DFT results

Q: What does r2SCAN+rVV10 give for a surface Al atom (bonded to 7 Al, and to Cl and Mo of the adsorbate; 0.3 Å above the adsorbate-free surface's top heavy atom) beside the adsorbed product of the step MoCl5 → MoCl4* + Cl* on uncovered (111) face of aluminum (coverage 0.91 × 10¹⁴ cm⁻²) (remark: the product may have lower forms)?
A: The d_min(Al–Al) is 2.82 Å, the longest Al–Al bond is 2.99 Å, the surface–adsorbate Al–Cl bond length is 2.31 Å and the surface–adsorbate Al–Mo bond length is 3.01 Å.